Computed values

LiRuSb2O6 (R3, no. 146) by PBEsol -> bulk modulus 73 GPa
Pt3In4 intermetallic (Cmmm, no. 65) by PBEsol -> lowest optical phonon at the zone centre (negative if imaginary) 53.54 cm⁻¹, electron-phonon coupling constant λ 0.336, electrons' mean free path at 300 K 11.60 nm